Calculated properties

Crystal, Case, Functional, Remark, ⟨ICOHP⟩ of intact Au–Au back bonds prior to surface modification (lifted surface Au bearing 2 added F) [eV], Average ICOHP per intact back bond to Au on the modified surface (raised surface Au coordinated by 2 added F) [eV]
"initially bare Au(100), after adsorbing 8.9 F per nm²", 1.34 nm² cell, r²SCAN+rVV10, "a rebuilt layer, which a real surface needn't reach; from a provisional projection", -0.83, -0.81